DFT results

Compound & Case & Method & Remark & Calculated gap between the doped cell's filled and empty bands (at the sampled k-points) [eV] \\
\hline
GaAlAs$_2$ (space group P-4m2) with 6.25% of the As atoms replaced by O (1.4×10²¹ cm⁻³) & ordered alloy, periodic array of neutral dopants, at the undoped r2SCAN lattice, site symmetry mm2, no spin-orbit coupling & HSE06 on r²SCAN geometries & not checked against measurements; another form is close in energy, and other methods may prefer it & 0.124 \\
In2O3 (Ia-3) with S on 4.17% of the O sites (1.9×10²¹ cm⁻³) & periodic array of neutral dopants, at the undoped r2SCAN lattice, no spin-orbit coupling & HSE06 on r²SCAN geometries & not checked against measurements; other states lie between the host-like edges & 2.222 \\
Sb-doped GaN (P63mc, 2.78% of N sites substituted, 1.2×10²¹ cm⁻³) & periodic neutral impurities, r2SCAN lattice of the undoped host, spin-orbit coupling neglected & HSE06 on r²SCAN geometries & not checked against measurements; other states lie between the host-like edges & 1.953 \\
F-43m CdTe containing 9.0×10²⁰ cm⁻³ of In_Cd defects (6.25% of Cd sites) & periodic doping, neutral charge state, lattice vectors held at pristine r2SCAN+rVV10 values, SOC off & TASK on r²SCAN geometries & not checked against measurements; a negative gap means that bands overlap; its carriers are neither clearly free nor bound & -0.047 \\